Calculated properties

r²SCAN gives PaZrCo (111) (P4/mbm) (spin-unpolarized) a surface energy of 1.83 J/m2.

r²SCAN gives SrZnGe2 (001) (Cmcm) a surface energy of 0.70 J/m2.

r²SCAN predicts that Ca6Pd5 (001) (Immm) has a surface energy of 0.70 J/m2.

r²SCAN predicts that Sr3Ta4O12 (211) (Im-3) has a surface energy of 1.49 J/m2.

r²SCAN predicts that LaMg8Al4 (211) (I4/mmm) has a surface energy of 0.85 J/m2.

r²SCAN predicts that Mn5Ga (001) (C2/m) has a surface energy of 1.42 J/m2.

r²SCAN+rVV10 gives the (001) surface of CaZrBi (P4/nmm) a surface energy of 0.54 J/m2.

r²SCAN+rVV10 predicts that HfSe2Br2 (11-2) (C2/m) has a surface energy of 0.22 J/m2.

r²SCAN predicts that the (101) surface of Mn4Co11Ge5 (I4/m) has a surface energy of 2.20 J/m2.

r²SCAN gives Zr2Ru5SiB2 (111) (P4/mbm) a surface energy of 2.89 J/m2.

r²SCAN gives β-ZnC2O4 (010) a surface energy of 0.25 J/m2.

r²SCAN+rVV10 gives CuZnAuSnSe4 (001) (I-4) a surface energy of 0.52 J/m2.

r²SCAN+rVV10 predicts that ordered ZnTe0.5Se0.5 (102) (I-42d) has a surface energy of 0.48 J/m2.

r²SCAN predicts that Ni5Zn (131) (Cmmm) has a surface energy of 1.93 J/m2.

r²SCAN gives Bi2FeO6 (001) (P4_2/mnm) a surface energy of 0.43 J/m2.

r²SCAN+rVV10 gives the (102) surface of AgCuZnSnTe4 (I-4) a surface energy of 0.47 J/m2.

r²SCAN+rVV10 gives CdIn4Sb4S (11-20) (R3m) a surface energy of 0.50 J/m2.

r²SCAN+rVV10 gives CuAlTeS (110) (Cc) a surface energy of 0.58 J/m2.

r²SCAN gives PaIr3 (111) (Pm-3m) a surface energy of 2.30 J/m2.

r²SCAN+rVV10 predicts that Cu2InBSe4 (110) (I-4) has a surface energy of 0.50 J/m2.

r²SCAN+rVV10 gives ordered Mg0.5Hg0.5Se (001) (P-4m2) a surface energy of 0.29 J/m2.

PBEsol predicts that the (0001) surface of Ti6CO2 (P-31m) has a surface energy of 2.07 J/m2.

r²SCAN+rVV10 gives Os (0001) (P6_3/mmc) a surface energy of 3.68 J/m2.

r²SCAN+rVV10 predicts that the (40-1) surface of Cu2ZrTe3 (C2/m) has a surface energy of 0.40 J/m2.

r²SCAN+rVV10 gives Zr3Si2 (210) (P4/mbm) a surface energy of 2.46 J/m2.

r²SCAN+U gives the (100) surface of Mg2FeF6 (P42/mnm) a surface energy of 0.80 J/m2.

r²SCAN+rVV10 gives LiSi2N3 (110) (Cmc2_1) a surface energy of 2.05 J/m2.

r²SCAN+rVV10 predicts that the (201) surface of Na4Ge2Te5 (P-1) has a surface energy of 0.34 J/m2.

r²SCAN+U predicts that MgNiMn3O8 (0001) (R-3m) has a surface energy of 0.88 J/m2.

r²SCAN predicts that the (001) surface of Mg2HfIn3 (P4/mmm) has a surface energy of 0.73 J/m2.

r²SCAN gives Ti3ON (131) (C2/m) a surface energy of 1.55 J/m2.

r²SCAN gives ordered Mg0.25Zn0.75Se (001) (I-42m) a surface energy of 0.57 J/m2.